DFT results

α-cristobalite SiO2(101) with 4.9 single silanols per nm², C atom (in C7H5O2Ru; bonded to H, 2 C and Ru; one of 5 alike) of the adsorbed product of the step O-H* + RuCpEt(CO)2 → O-Ru(C5H5)(CO)2* + C2H6, coverage 0.61 per nm² by HSE06 ΔSCF on r²SCAN+rVV10 geometries (remark: its lab check passed, but had no case like this; the product may have lower forms) => core-level C 1s binding energy (from the vacuum level of the adsorbate-free surface, calibrated to one measured line) 291.46 eV